{"compound": "amorphous Hf72Sr28 oxynitride with 29% N", "method": "r²SCAN", "remark": "a learned potential made the glass", "low-frequency dielectric constant": 17.8}
{"compound": "amorphous ITO (In:Sn = 54:46)", "method": "r²SCAN", "remark": "a learned potential made the glass", "low-frequency dielectric constant": 16.4}
{"compound": "amorphous C-B (44 at.% B, balance C, 2.471 g/cm3)", "method": "r²SCAN+rVV10", "remark": "a learned potential made the glass", "modulus of elasticity [GPa]": 329, "mean coordination number (MCN)": 3.81, "bond length (mean) [angstrom]": 1.598, "per-atom formation energy [eV/atom]": 0.400, "hydrostatic pressure P [GPa]": -0.32}
{"compound": "amorphous silicon lanthanum boron oxide (Si₀.₅₅La₀.₄B₀.₀₅O₁.₇₇₅)", "method": "r²SCAN with HSE06's shift", "remark": "a learned potential made the glass", "refractive index (633 nm)": 1.749}
{"compound": "amorphous SiAlON (30.8 at.% Si, 11.4 at.% Al, 16.2 at.% O and 41.6 at.% N)", "method": "r²SCAN+rVV10", "remark": "a learned potential made the glass", "mass per unit volume [g/cm³]": 3.007, "modulus of elasticity [GPa]": 207, "mean coordination of the cations": 4.07, "bond length (mean) [angstrom]": 1.761, "per-atom formation energy [eV/atom]": -1.60}
{"compound": "amorphous Ge36As21Te25S18", "method": "r²SCAN+rVV10", "remark": "a learned potential made the glass", "mass per unit volume [g/cm³]": 4.736, "modulus of elasticity [GPa]": 30.0, "mean coordination number (MCN)": 2.94, "bond length (mean) [angstrom]": 2.513, "per-atom formation energy [eV/atom]": -0.00622}
{"compound": "amorphous barium tantalum oxide (Ba₀.₅Ta₀.₅O₁.₇₅)", "method": "r²SCAN+rVV10", "remark": "a learned potential made the glass", "mass per unit volume [g/cm³]": 6.574, "modulus of elasticity [GPa]": 52.0, "mean coordination of the cations": 6.47, "bond length (mean) [angstrom]": 2.426, "per-atom formation energy [eV/atom]": -3.22}
{"compound": "amorphous Hf77Ta17Al6 oxide", "method": "r²SCAN", "remark": "a learned potential made the glass", "low-frequency dielectric constant": 19.1}
{"compound": "amorphous Ge-Se-Te-As (30 at.% Se, 26 at.% Te and 10 at.% As, balance Ge)", "method": "r²SCAN with HSE06's shift", "remark": "a learned potential made the glass", "refractive index (1550 nm)": 3.470}
{"compound": "amorphous Al51Si49 oxynitride with 32% N", "method": "r²SCAN+rVV10", "remark": "a learned potential made the glass", "mass per unit volume [g/cm³]": 2.947, "modulus of elasticity [GPa]": 150, "mean coordination of the cations": 4.19, "bond length (mean) [angstrom]": 1.764, "per-atom formation energy [eV/atom]": -2.39}
{"compound": "amorphous Si-doped HfO₂ (18 cation % Si)", "method": "r²SCAN with HSE06's shift", "remark": "a learned potential made the glass", "theoretical band gap energy by the Tauc method [eV]": 5.68, "refractive index (633 nm)": 1.996}
{"compound": "amorphous aluminum hafnium tantalum oxide (Al₀.₆Hf₀.₃₁Ta₀.₀₉O₁.₇₄₅)", "method": "r²SCAN with HSE06's shift", "remark": "a learned potential made the glass", "theoretical band gap energy by the Tauc method [eV]": 5.20, "refractive index (633 nm)": 1.876}
{"compound": "amorphous Si85N10C5 at 2.381 g/cm³", "method": "r²SCAN+rVV10", "remark": "a learned potential made the glass", "modulus of elasticity [GPa]": 127, "bond length (mean) [angstrom]": 2.235, "per-atom formation energy [eV/atom]": 0.0780, "hydrostatic pressure P [GPa]": -2.0}
{"compound": "amorphous zinc tin gallium oxide (Zn₀.₃₉Sn₀.₃₁Ga₀.₃O₁.₄₆)", "method": "r²SCAN+rVV10", "remark": "a learned potential made the glass", "mass per unit volume [g/cm³]": 5.905, "modulus of elasticity [GPa]": 113, "mean coordination of the cations": 4.90, "bond length (mean) [angstrom]": 1.995, "per-atom formation energy [eV/atom]": -1.77}
{"compound": "amorphous Fe-B-Ta (20 at.% B and 14 at.% Ta, balance Fe)", "method": "r²SCAN", "remark": "a learned potential made the glass", "mass per unit volume [g/cm³]": 9.377, "mean coordination number (MCN)": 12.1, "bond length (mean) [angstrom]": 2.523, "per-atom formation energy [eV/atom]": 0.0116}
{"compound": "amorphous silicon boron aluminum oxide (Si₀.₆₂B₀.₂₁Al₀.₁₇O₁.₈₁)", "method": "r²SCAN with HSE06's shift", "remark": "a learned potential made the glass", "theoretical band gap energy by the Tauc method [eV]": 7.14, "refractive index (633 nm)": 1.484}